Simulation summary

1. BPt₂Yb (#180): DFT (PBEsol) DOS within ~0.4 eV of E_F 3.998 states/eV per atom